DFT results

Calculations on an O atom (bonded to 2 In, 1 Ga and 1 Zn; 3.02 Å from the defect) at an O vacancy holding one H (charge -1; as H on metal; the missing O was bonded to 1 Ga and 3 Zn; nearest metals Zn at 1.8 Å, Zn at 1.9 Å, Zn at 2.0 Å, Ga at 3.0 Å and In at 3.3 Å) in amorphous-phase InGaZnO$_4$ with r2SCAN (remark: not checked against measurements; a learned potential made the glass; it may ionize in a larger cell; metals trap two of the electrons, and in HSE06 such forms are almost never as stable as charge +1; without the cell's charged background, about 0.2 eV higher per unit of positive charge; with the core hole its sign may differ) yield an initial-state O 1s core-level binding energy shift relative to the O average in the defect-free film of 0.33 eV and an initial-state ΔBE(O 1s) vs. the same atom without the defect of -0.05 eV. Calculations on a loss peak (mostly the umbrella of CH3 bonded to C) in the infrared difference spectrum (after less before, reacting groups only, field normal to the surface, 20 cm-1 line width) of the step O-H* + O-Hf(NEtMe)3* → (O)2Hf(NEtMe)2* + HNEtMe (earlier: Hf(NEtMe)4 binds at O-H and loses NEtMe as HNEtMe) on amorphous SiO$_2$ with 4.1 OH/nm² (A$_{cell}$ = 1.5 nm²) with r2SCAN+rVV10 (remark: such values missed their lab check in r2SCAN+rVV10; one small patch, and a learned potential made the glass; the product may have lower forms) yield a harmonic frequency of 1383 cm^-1.